Simulation summary

[r²SCANh] Ag8 Al7 Lu1 O32 Zn16 in I-42m: net moment = 0.0 μB/atom
[r²SCAN+rVV10] Pb1 S8 Zr4 in R-3m: net moment = 0.0 μB/atom